Task: estimate the r²SCAN result for F_O in low quartz (SiO2) (global-minimum configuration found for each charge state) (remark: not checked against measurements).
Answer: relaxation volume (charge +1, Fermi level at the valence band top) -2.7 Å³, relaxation volume (charge +1, Fermi level at the conduction band bottom) 12.2 Å³, slope of the formation energy with tensile biaxial strain in the (001) plane (charge +1, Fermi level at the valence band top) 19 meV/%, slope of the formation energy with tensile strain under uniaxial stress along [100] (charge +1, Fermi level at the valence band top, minimum over orientations) 5 meV/% and slope of the formation energy with tensile strain under uniaxial stress along [100] (charge +1, Fermi level at the valence band top, maximum over orientations) 15 meV/%

Task: estimate the r²SCAN result for an O atom (bonded to 4 Zn; 3.11 Å from the defect) at an O vacancy holding one H (charge -1; as H on metal; the missing O was bonded to 1 Ga and 2 Zn; nearest metals Zn at 1.6 Å, Zn at 1.7 Å, Zn at 2.1 Å, Zn at 2.2 Å and Zn at 3.3 Å) in amorphous In-Ga-Zn oxide (In:Ga:Zn = 1:1:4) (remark: not checked against measurements; a learned potential made the glass; it may ionize in a larger cell; metals trap two of the electrons, and in HSE06 such forms are almost never as stable as charge +1; includes a lasting rearrangement of the glass; without the cell's charged background, about 0.2 eV higher per unit of positive charge; with the core hole its sign may differ).
Answer: initial-state O 1s binding-energy shift (relative to its element's mean in the defect-free film) 0.27 eV and initial-state O 1s binding-energy shift (relative to the same atom without the defect) -0.14 eV

Q: What does r²SCAN give for H_i in cubic W (Pm-3n, cubic) (additional low-lying site, H in 4-fold W coordination, offset by 1.79 Å from the nearest unrelaxed W position) (remark: rough, from a coarse k-mesh)?
A: The relaxation volume is 2.5 Å³.

Q: What does RPBE//r2SCAN+rVV10 give for the Ru(0001) surface with a (2×2) quarter-monolayer oxygen overlayer at hcp sites and 11.9 subsequently adsorbed fluorine atoms per nm² (in-plane supercell area: 1.01 nm2) (remark: a rebuilt layer, which a real surface needn't reach; r2SCAN+rVV10 missed its lab check on level shifts)?
A: The work function is 7.38 eV and the change in work function from the unmodified surface is 2.38 eV.

Task: estimate the rev-vdW-DF2 result for CCHCHCCHC adsorbed on Si-terminated C54-TiSi2(111) (remark: the surface itself rearranges).
Answer: net Bader charge on the adsorbate -4.08 e, work function change on adsorption (one adsorbate per 1.36 nm²) -0.27 eV and highest harmonic wavenumber of the adsorbate 3061 cm-1

Q: What does RPBE give for hexagonal CaPd5 (P6/mmm, hexagonal) (remark: not checked against measurements)?
A: The squared Drude plasma energy (along a) is 18.5 eV² and the squared Drude plasma energy (along c) is 28.6 eV².

Task: estimate the scalar-relativistic LDA result for an isolated neutral As–Sr atom pair (pair energy minus the sum of the isolated-atom energies, lowest state found) (remark: not checked against measurements).
Answer: interaction energy (0.3 Å apart) 8031.8 eV, interaction energy (0.35 Å apart) 5418.9 eV, interaction energy (0.4 Å apart) 3764.6 eV, interaction energy (0.45 Å apart) 2685.2 eV, interaction energy (0.5 Å apart) 1983.2 eV and interaction energy (0.6 Å apart) 1097.4 eV

Q: What does PBEsol ΔSCF on r2SCAN+rVV10 geometries give for an N atom (in C6H18N3O3Zr; bonded to 2 C and Zr) of the adsorbed product of the step O-Zr(NMe2)3* + O3 → O-Zr(NMe2)2(NMeCH2-OOOH)* (earlier: Zr(NMe2)4 binds at O-H and loses NMe2 as HNMe2) on hydroxylated (-111) face of monoclinic-phase ZrO2 bearing 4.5 bridging OH groups per square nanometer (0.75 nm⁻² coverage) (remark: not checked against measurements; the product may have lower forms)?
A: The core-level N 1s binding-energy shift (relative to N bonded to 2 C and Zr in gaseous Zr(NMe2)4) is -0.47 eV.

Task: estimate the r2SCAN on r2SCAN+rVV10 geometries result for a C atom (in CH3; bonded to 3 H, and to Ga of the surface) of reacted InMe3 (split into C2H6In (on As) and CH3 (on Ga)) on clean GaAs(110) surface (0.74 nm⁻² coverage) (remark: other products may be lower).
Answer: Bader charge of C (ground state) -0.38 e, Bader charge of C (with the core hole, counting its charge) -1.22 e and adsorbate's gain of Bader electrons with the core hole (which overstates the charge transfer) 0.39

Q: What does optB86b-vdW give for a stack of α-In2Se3-type Ga2Se3 (fourfold side up), α-In2Se3-type Ga2Se3 (fourfold side down) and α-In2Se3-type Ga2Se3 (fourfold side down) (bottom to top) in AcBbA BcCaB CaAbC stacking (site letters run upward through the stack, cations lowercase and anions uppercase) (remark: not checked against measurements; rough, as the gap is nearly or fully closed)?
A: The interlayer binding energy (per interface) is 19.65 meV/Å², the electrostatic potential step (vacuum above minus below) is -737.7 mV and the out-of-plane 2D polarization (positive upward) is -6.532 pC/m.

Task: estimate the LDA result for layered hexagonal (held flat) GaN with Sc on 16.7% of the cation sites (clamped to the wurtzite phase's (0001) plane at 0% biaxial strain, one quasi-random Ga40Sc8N48 cell) (remark: not checked against measurements).
Answer: lattice constant a 3.208 Å and lattice constant c 4.890 Å

Q: What does r2SCAN+rVV10 give for O-deficient orthorhombic Pca2_1 Hf0.5Zr0.5O2 with uncompensated vacancies on 3.12% of the O sites ((111) film, ε_xx = ε_yy = 0%, single SQS cell (Hf16Zr16O62))?
A: The mean Born effective charge of Hf is 5.29 e, the mean Born effective charge of Zr is 5.12 e and the mean Born effective charge of O is -2.69 e.

Task: estimate the ωB97M-V without VV10//ωB97X-D3(BJ) result for gaseous AlCl(OH2) (name: aquachloroaluminium).
Answer: dipole moment 3.64 D

Q: What does rev-vdW-DF2 give for Mo(cyclo[CCHCHCHCHCH]) adsorbed on Si-terminated Mo5Si3(110) (remark: this method missed its lab check)?
A: The formation energy (against Mo(s), CH4(g) and H2(g)) is 6.22 eV.

Task: estimate the LAK + Boltzmann transport with a constant mean free path result for cubic OsAl (Pm-3m, cubic) (r2SCAN-optimized geometry) (remark: not checked against measurements).
Answer: transverse orbital magnetoresistance Δρ/ρ (averaged over three axes, with field times mean free path at 100 T nm) 0.41 %, transverse orbital magnetoresistance Δρ/ρ (averaged over three axes, with field times mean free path at 1000 T nm) 14 %, longitudinal orbital magnetoresistance Δρ/ρ (averaged over three axes, with field times mean free path at 100 T nm) 0.10 % and longitudinal orbital magnetoresistance Δρ/ρ (averaged over three axes, with field times mean free path at 1000 T nm) 2.5 %

Q: What does transition-state theory on r2SCAN+rVV10 give for the etch step (*Si)2GeCl2 + Cl2(g) → (*Si)GeCl3 + *SiCl (Cl2 breaking the Ge-Si back bond; once the site has reacted with 1 Cl2) on Si0.5Ge0.5(100)-(2×1), with one Cl on each dimer atom (at a site where one Ge atom starts bonded to Cl at 2.14, Cl at 2.24, Si at 2.37, Si at 2.46 Å, 1.22 nm² cell) (remark: this method missed its lab check on barriers; a lower path may exist; includes the strain of a crowded layer; one random arrangement of the alloy)?
A: The log10 of the rate of crossing the barrier in s⁻¹ (from the gas at 1 Torr, per free site, 25 °C) is -4.7, the log10 of the rate of crossing the barrier in s⁻¹ (from the gas at 1 Torr, per free site, 250 °C) is -1.7, the log10 of the rate of crossing the barrier in s⁻¹ (from the gas at 1 Torr, per free site, 600 °C) is 0.0, the log10 of the rate constant of crossing the barrier in s⁻¹ (from the adsorbed state, 25 °C) is 1.8 and the log10 of the rate constant of crossing the barrier in s⁻¹ (from the adsorbed state, 250 °C) is 5.9.